Computed values

Formula  Space group  Method  Remark  Result
Cu(100)/La₂Sn₂O₇(100)  -  r²SCAN+rVV10 with HSE06 band edges  this method failed a lab check: a barrier's change between two metals on one substrate  n-type Schottky barrier height 2.57 eV; p-type Schottky barrier height 1.88 eV
cubic Zr₃NbC₄  Pm3̄m, no. 221  r2SCAN  -  bulk modulus B0 250 GPa
WSe₂(0001)/Ba₅Ta₄O₁₅(0001) interface  -  r²SCAN+rVV10  -  ideal work of separation 0.382 J m⁻²; shortest distance across the interface 3.45 angstrom; interface dipole 0.364 eV
Al(111)/Mg₂GeO₄(111) interface, fit 2  -  r²SCAN+rVV10  -  shortest distance across the interface 1.76 angstrom; interface dipole -2.60 eV
FeNi₃(100)/BaHI(001) interface  -  r²SCAN+rVV10  -  shortest distance across the interface 2.74 angstrom; interface dipole 1.06 eV
Nb₅B₆(010)/hexagonal MoS₂(0001)  -  r²SCAN+rVV10 with HSE06 band edges  this method failed a lab check: a barrier's change between two metals on one substrate  n-type Schottky barrier height 0.580 eV; p-type Schottky barrier height 0.866 eV
CuAl(001)/Pr(0001) interface  -  r²SCAN+rVV10  -  ideal work of separation 2.83 J m⁻²; shortest distance across the interface 2.81 angstrom; work function of CuAl minus that of Pr 1.11 eV
Co₂MnGa(100)/BeO(101̄0) interface  -  r²SCAN+rVV10  this method failed a lab check: work of separation  ideal work of separation 1.33 J m⁻²